Simulation summary

crystal & space group & system & functional & result \\
\hline
Ru3Ni2Cu & P4mm & -0.75% biaxial strain parallel to (001) & DFT-r2SCAN & lattice constant a 2.614 Å; unit-cell edge length c 10.81 Å; D_calc 10.89 g/cm3; ⟨d_NN⟩ 2.544 Å; shortest bond length from Ni to its first coordination sphere 2.482 Å; d_max from Ni to its first coordination shell 2.614 Å \\
Sc2GeO5 & C2/c & -1% [010] uniaxial strain & DFT-r2SCAN & lattice constant a 10.95 Å; cell length b 10.39 Å; unit-cell edge length c 10.68 Å; D_calc 3.983 g/cm3; ⟨d_NN⟩ 1.865 Å; shortest bond length from Sc to its first coordination sphere 2.035 Å \\
Ca4Mg2As2BiSb & Cm & - & DFT-r2SCAN & lattice constant a 16.59 Å; cell length b 4.430 Å; unit-cell edge length c 7.728 Å; D_calc 4.031 g/cm3; ⟨d_NN⟩ 2.828 Å; β (conventional cell) 90.23 ° \\
NiPdSn2O8 & Imm2 & - & DFT-r2SCAN & lattice constant a 6.486 Å; cell length b 6.500 Å; unit-cell edge length c 6.232 Å; D_calc 6.707 g/cm3; ⟨d_NN⟩ 1.936 Å \\